Formula & Space group & System & Method & Remark & Result \\
\hline
Ga3AlN3P & Pm & - & r2SCAN & - & average distance from Al to its 2 nearest neighbors 1.858 Å; average distance from Ga to its 2 nearest neighbors 2.012 Å \\
YNiCuSi2 & I-4m2 & neutral Cu interstitial, 25-atom cell, from the pure elements & LDA & doubtful: it includes the strain energy of another functional's geometry & formation energy E_f 2.33 eV \\
Al13Ge2P10Sb5 & C2 & distant pair & LDA & doubtful: it includes the strain energy of another functional's geometry & pair interaction energy (negative = attractive) -0.198 eV \\
PdKCsH6 & F-43m & - & SCAN+rVV10 & - & volume per atom 17.4 Å^3/atom \\
MgSc2Au4In & - & (11-20) film, about 12 Å thick ({110} on the underlying cubic axes), with Sn for the outermost In & HSEsol & - & work function 4.05 eV \\
Pb2KRbAs2 & P3m1 & Vac_K^0, 24-atom cell, chemical potentials of the pure elements & HSE06 & doubtful: it includes the strain energy of another functional's geometry & formation energy E_f 1.91 eV \\
SnSi2Ge3 & Pmm2 & Al_Sn (site 2 of 2), 1 of 8 replaced & OFR2 & doubtful: it includes the strain energy of another functional's geometry & ΔE_sub -0.05 eV \\
SnAsSe3 & P63mc & 2D slab, 1 monolayer & r2SCAN+D3(BJ) & - & DOS near EF (about ±0.2 eV) 0.485 states/eV per atom \\